Computed values

formula & space group & case & method & remark & maximum atom-resolved spin moment [μ_B] \\
\hline
Zr2VRu3Si3 & Amm2 & strained +1.8% in shear between [100] and [010] & DFT (PBE) & doubtful: differences from other cells or methods may come from unequal k-meshes, smearings or other settings & 0.970 \\